Simulation summary

crystal	space group	method	electron mobility μn in the solar cell [cm²/(V s)]	hole mobility in the cell [cm²/(V s)]
BaLu2O4	Pnma	AMSET (on r2SCAN's bands)	53.1	4.7
LaPS	Pnma	AMSET (on r2SCAN's bands)	108.7	5.0